Calculated properties

SrLa2AlN (space group P4/mmm, #123) | r2SCAN+rVV10 (remark: metallic, and in good metals electrons carry most of the heat) | B/G 1.51 | longitudinal sound velocity v_L 4.80 km/s | S-wave velocity V_S 2.85 km/s | mean acoustic wave velocity 3.15 km/s | θ_D 313 K | κ_L,min 0.65 W m-1 K-1
Ti2TeSe6 (space group C2/m) | r2SCAN+rVV10 | B/G 1.84 | longitudinal sound velocity v_L 3.32 km/s | S-wave velocity V_S 1.86 km/s | mean acoustic wave velocity 2.07 km/s | θ_D 212 K | κ_L,min 0.46 W m-1 K-1
In6SbO12 (space group R-3, #148) | DFT-r2SCAN (remark: metallic, and in good metals electrons carry most of the heat) | B/G 3.74 | longitudinal sound velocity v_L 5.73 km/s | S-wave velocity V_S 2.54 km/s | mean acoustic wave velocity 2.87 km/s | θ_D 370 K | κ_L,min 1.1 W m-1 K-1
TiPt4Zn2Ga (space group P4/mmm, #123) | DFT-r2SCAN (remark: metallic, and in good metals electrons carry most of the heat) | B/G 4.32 | longitudinal sound velocity v_L 4.24 km/s | S-wave velocity V_S 1.78 km/s | mean acoustic wave velocity 2.02 km/s | θ_D 245 K | κ_L,min 0.72 W m-1 K-1
Sc2MgTiN (space group P4/mmm, #123) | DFT-r2SCAN (remark: metallic, and in good metals electrons carry most of the heat) | B/G 1.35 | longitudinal sound velocity v_L 8.00 km/s | S-wave velocity V_S 4.89 km/s | mean acoustic wave velocity 5.40 km/s | θ_D 625 K | κ_L,min 1.5 W m-1 K-1
Ruddlesden–Popper Ba3Zr2O7 | DFT-r2SCAN | B/G 1.85 | longitudinal sound velocity v_L 6.08 km/s | S-wave velocity V_S 3.41 km/s | mean acoustic wave velocity 3.79 km/s | θ_D 447 K | κ_L,min 1.1 W m-1 K-1
FeSO4 (space group Pnma) | r2SCAN+U | B/G 1.91 | longitudinal sound velocity v_L 6.07 km/s | S-wave velocity V_S 3.37 km/s | mean acoustic wave velocity 3.75 km/s | θ_D 489 K | κ_L,min 1.4 W m-1 K-1
Fe6CoRh (space group P4/mmm) | DFT-r2SCAN (remark: metallic, and in good metals electrons carry most of the heat) | B/G 2.17 | longitudinal sound velocity v_L 6.13 km/s | S-wave velocity V_S 3.28 km/s | mean acoustic wave velocity 3.66 km/s | θ_D 475 K | κ_L,min 1.3 W m-1 K-1
Fe4O5F3 (space group P1, #1) | r2SCAN+U | B/G 2.19 | longitudinal sound velocity v_L 7.08 km/s | S-wave velocity V_S 3.77 km/s | mean acoustic wave velocity 4.21 km/s | θ_D 568 K | κ_L,min 1.7 W m-1 K-1
Zr6IrAs2 (space group P-62m, #189) | DFT-r2SCAN (remark: metallic, and in good metals electrons carry most of the heat) | B/G 1.96 | longitudinal sound velocity v_L 5.26 km/s | S-wave velocity V_S 2.90 km/s | mean acoustic wave velocity 3.23 km/s | θ_D 354 K | κ_L,min 0.83 W m-1 K-1
orthorhombic Y2W3O12 (space group Pbcn, #60) | DFT-r2SCAN | B/G 2.01 | longitudinal sound velocity v_L 3.66 km/s | S-wave velocity V_S 2.00 km/s | mean acoustic wave velocity 2.23 km/s | θ_D 241 K | κ_L,min 0.56 W m-1 K-1
VW6Cr (space group Cmmm) | DFT-r2SCAN (remark: metallic, and in good metals electrons carry most of the heat) | B/G 2.08 | longitudinal sound velocity v_L 5.42 km/s | S-wave velocity V_S 2.94 km/s | mean acoustic wave velocity 3.28 km/s | θ_D 395 K | κ_L,min 1.0 W m-1 K-1
Ag8TiS6 (space group Pna21) | DFT-r2SCAN | B/G 6.01 | longitudinal sound velocity v_L 3.22 km/s | S-wave velocity V_S 1.19 km/s | mean acoustic wave velocity 1.35 km/s | θ_D 148 K | κ_L,min 0.42 W m-1 K-1
Ti4ZnGe7 (space group I-4m2, #119) | DFT-r2SCAN (remark: metallic, and in good metals electrons carry most of the heat) | B/G 1.41 | longitudinal sound velocity v_L 5.89 km/s | S-wave velocity V_S 3.56 km/s | mean acoustic wave velocity 3.94 km/s | θ_D 466 K | κ_L,min 1.1 W m-1 K-1
Sc2PdGa2 (space group P4/mbm, #127) | DFT-r2SCAN (remark: metallic, and in good metals electrons carry most of the heat) | B/G 1.97 | longitudinal sound velocity v_L 5.30 km/s | S-wave velocity V_S 2.92 km/s | mean acoustic wave velocity 3.25 km/s | θ_D 369 K | κ_L,min 0.90 W m-1 K-1
MnCr2Se4 (space group Fd-3m) | DFT-r2SCAN | B/G 2.56 | longitudinal sound velocity v_L 4.68 km/s | S-wave velocity V_S 2.37 km/s | mean acoustic wave velocity 2.66 km/s | θ_D 284 K | κ_L,min 0.68 W m-1 K-1
Zr2VN2 (space group C2/m, #12) | DFT-r2SCAN (remark: metallic, and in good metals electrons carry most of the heat) | B/G 1.60 | longitudinal sound velocity v_L 7.65 km/s | S-wave velocity V_S 4.47 km/s | mean acoustic wave velocity 4.96 km/s | θ_D 629 K | κ_L,min 1.7 W m-1 K-1
Cr3GeC (space group Cmcm, #63) | DFT-r2SCAN (remark: metallic, and in good metals electrons carry most of the heat) | B/G 1.48 | longitudinal sound velocity v_L 6.26 km/s | S-wave velocity V_S 3.73 km/s | mean acoustic wave velocity 4.13 km/s | θ_D 541 K | κ_L,min 1.5 W m-1 K-1
La5Mo2O12 (space group P1) | r2SCAN+U | B/G 2.67 | longitudinal sound velocity v_L 5.79 km/s | S-wave velocity V_S 2.89 km/s | mean acoustic wave velocity 3.25 km/s | θ_D 387 K | κ_L,min 1.0 W m-1 K-1
Cs2RbMnO4 (space group Imm2, #44) | r2SCAN+U | B/G 2.07 | longitudinal sound velocity v_L 3.10 km/s | S-wave velocity V_S 1.68 km/s | mean acoustic wave velocity 1.87 km/s | θ_D 197 K | κ_L,min 0.45 W m-1 K-1
Nb2PdSe2S4 (space group C2/m) | r2SCAN+rVV10 | B/G 1.91 | longitudinal sound velocity v_L 3.87 km/s | S-wave velocity V_S 2.15 km/s | mean acoustic wave velocity 2.39 km/s | θ_D 261 K | κ_L,min 0.61 W m-1 K-1
Ca3Cu2Ge3 (space group Cmcm, #63) | DFT-r2SCAN (remark: metallic, and in good metals electrons carry most of the heat) | B/G 1.46 | longitudinal sound velocity v_L 5.10 km/s | S-wave velocity V_S 3.05 km/s | mean acoustic wave velocity 3.38 km/s | θ_D 368 K | κ_L,min 0.84 W m-1 K-1
CrBe12 (space group I4/mmm) | DFT-r2SCAN (remark: metallic, and in good metals electrons carry most of the heat) | B/G 0.81 | longitudinal sound velocity v_L 11.3 km/s | S-wave velocity V_S 7.76 km/s | mean acoustic wave velocity 8.45 km/s | θ_D 1244 K | κ_L,min 3.7 W m-1 K-1
Ca2MgN (space group R-3m, #166) | DFT-r2SCAN (remark: metallic, and in good metals electrons carry most of the heat) | B/G 2.04 | longitudinal sound velocity v_L 5.42 km/s | S-wave velocity V_S 2.95 km/s | mean acoustic wave velocity 3.29 km/s | θ_D 340 K | κ_L,min 0.76 W m-1 K-1
Y5Cu4Al (space group P4/mmm, #123) | DFT-r2SCAN (remark: metallic, and in good metals electrons carry most of the heat) | B/G 1.96 | longitudinal sound velocity v_L 4.64 km/s | S-wave velocity V_S 2.56 km/s | mean acoustic wave velocity 2.85 km/s | θ_D 306 K | κ_L,min 0.70 W m-1 K-1
SrCrRuP2 (space group I-4m2, #119) | DFT-r2SCAN (remark: metallic, and in good metals electrons carry most of the heat) | B/G 1.78 | longitudinal sound velocity v_L 5.12 km/s | S-wave velocity V_S 2.90 km/s | mean acoustic wave velocity 3.22 km/s | θ_D 363 K | κ_L,min 0.87 W m-1 K-1
TaNbFe (space group Ima2) | DFT-r2SCAN (remark: metallic, and in good metals electrons carry most of the heat) | B/G 3.28 | longitudinal sound velocity v_L 4.86 km/s | S-wave velocity V_S 2.26 km/s | mean acoustic wave velocity 2.55 km/s | θ_D 302 K | κ_L,min 0.83 W m-1 K-1
C10H14Cu2I2N4Se2 (space group P2_1/c, #14) | r2SCAN+rVV10 | B/G 1.82 | longitudinal sound velocity v_L 3.28 km/s | S-wave velocity V_S 1.85 km/s | mean acoustic wave velocity 2.05 km/s | θ_D 269 K | κ_L,min 0.75 W m-1 K-1
La2CuAg3Al4 (space group P-4m2, #115) | DFT-r2SCAN (remark: metallic, and in good metals electrons carry most of the heat) | B/G 2.58 | longitudinal sound velocity v_L 4.54 km/s | S-wave velocity V_S 2.30 km/s | mean acoustic wave velocity 2.57 km/s | θ_D 279 K | κ_L,min 0.67 W m-1 K-1
Sr6Al7O16 (space group I-43d, #220) | DFT-r2SCAN (remark: metallic, and in good metals electrons carry most of the heat) | B/G 2.00 | longitudinal sound velocity v_L 6.99 km/s | S-wave velocity V_S 3.83 km/s | mean acoustic wave velocity 4.27 km/s | θ_D 502 K | κ_L,min 1.3 W m-1 K-1
CaMn2SbO4 (space group C2/c) | r2SCAN+U (remark: metallic, and in good metals electrons carry most of the heat) | B/G 2.77 | longitudinal sound velocity v_L 5.75 km/s | S-wave velocity V_S 2.84 km/s | mean acoustic wave velocity 3.19 km/s | θ_D 400 K | κ_L,min 1.1 W m-1 K-1
BaSr2CaNi (space group P4/mmm, #123) | DFT-r2SCAN (remark: metallic, and in good metals electrons carry most of the heat) | B/G 1.76 | longitudinal sound velocity v_L 3.20 km/s | S-wave velocity V_S 1.82 km/s | mean acoustic wave velocity 2.02 km/s | θ_D 173 K | κ_L,min 0.31 W m-1 K-1